In-Zn-O in the amorphous phase (In:Zn at. ratio 1:1), O atom (bonded to 2 In and 1 Zn; to 2 In and 2 Zn without the defect; 3.51 Å from the defect) at an O vacancy holding one H (charge +1; as H on metal; the missing O was bonded to 1 In and 3 Zn; nearest metals In at 1.8 Å, Zn at 2.1 Å, Zn at 2.3 Å, Zn at 3.1 Å and Zn at 3.3 Å) | r²SCAN (remark: not checked against measurements; a learned potential made the glass; includes a lasting rearrangement of the glass; without the cell's charged background, about 0.2 eV higher per unit of positive charge; with the core hole its sign may differ) | initial-state O 1s core-level binding energy shift relative to the O average in the defect-free film: -0.29 eV | change in the atom's initial-state O 1s binding energy on introducing the defect: -0.42 eV
bare anatase TiO2(001) surface, etch step CF3I(g) → CF3 (on 1 O and 1 Ti) + I (on 1 Ti), with the surface's Ti-O parted (CF3I breaking its C-I bond), 1.28 nm² cell | transition-state theory on ωB97M-V//r2SCAN+rVV10 (remark: not checked against measurements; the surface is metastable, as it has a lower form) | log10 of the gas-surface reaction rate per open site in s⁻¹ at 1 Torr and 250 °C, gas phase as the initial state: -12.2 | log10 of the gas-surface reaction rate per open site in s⁻¹ at 1 Torr and 600 °C, gas phase as the initial state: -6.5 | log10 of the rate coefficient in s⁻¹ for crossing the activation barrier from the adsorbed state, 25 °C: -23.4 | log10 of the rate coefficient in s⁻¹ for crossing the activation barrier from the adsorbed state, 250 °C: -7.9 | log10 of the rate coefficient in s⁻¹ for crossing the activation barrier from the adsorbed state, 600 °C: 0.4